Computed values

We ran DFT-r2SCAN on the (110) surface of MgRuCoSi [No. 216] (6.2 Å thick film) and found that its surface energy σ is 1.89 J m-2. We ran DFT-PBEsol on the (010) surface of BaPtAuBiSb [P21/m] (7.2 Å film) and found that its surface energy σ is 0.72 J m-2. In the lab, CaF2 (Fm-3m) shows a surface energy of 0.45 J/m² (experimental). We ran PET-OMat-S+D3(BJ) (machine-learned potential) on the (311) surface of CaF2 [No. 225] (9.8 Å thick film) and found that its surface energy σ is 1.11 J m-2. We ran optB88-vdW on the (010) surface of TaRuSi [No. 62] (7.7 Å thick film) (remark: doubtful: it includes the strain energy of another functional's geometry) and found that its surface energy σ is 2.97 J m-2. When the (100) surface of Au2ZnAl2 [No. 59] (10.7 Å thick film) is calculated with SOGGA (remark: doubtful: it includes the strain energy of another functional's geometry), the surface energy σ is 1.24 J m-2. We ran SevenNet-0 (machine-learned potential) on the (110) surface of SrBiO2Br [No. 11] (10.8 Å thick film) and found that its surface energy σ is 0.34 J m-2. When the (100) surface of LaPdCuSn2 [P21/m] (9.1 Å film) is calculated with PET-OMat-S (machine-learned potential), the surface energy σ is 0.86 J m-2. When the (10-10) surface of ScPd2In2 [No. 164] (11.8 Å thick film) is calculated with DFT-PBEsol, the surface energy σ is 1.50 J m-2. When the (110) surface of Mg3RhCu2 [P4/mmm] (8.9 Å film) is calculated with DFT-PBEsol, the surface energy σ is 1.35 J m-2. We ran DFT-r2SCAN on the (001) surface of Sc3MnC3 [No. 63] (11.7 Å thick film) and found that its surface energy σ is 1.47 J m-2. We ran DFT-PBEsol on the (100) surface of Rh3CuGa4 [I4/mmm] (10.1 Å film) and found that its surface energy σ is 1.46 J m-2. When the (001) surface of Nb8Fe [No. 69] (13.6 Å thick film) is calculated with MACE-MPA-0 (machine-learned potential), the surface energy σ is 2.18 J m-2. When the (110) surface of Fe3Co3Ni [No. 107] (3.5 Å thick film) is calculated with EAM (force field), the surface energy σ is 1.85 J m-2. We ran r²SCAN+SOC on the (11-20) surface of BaSrMgPd [R3m] (9.1 Å film) and found that its surface energy σ is 0.47 J m-2. When the (001) surface of ZrNb2Mo2 [No. 63] (9.3 Å thick film) is calculated with BEEF-vdW (remark: doubtful: it includes the strain energy of another functional's geometry), the surface energy σ is 2.25 J m-2. When the (110) surface of NbAuAl [I4mm] (8.4 Å film) is calculated with PET-MAD-S 1.6 (machine-learned potential), the surface energy σ is 1.64 J m-2.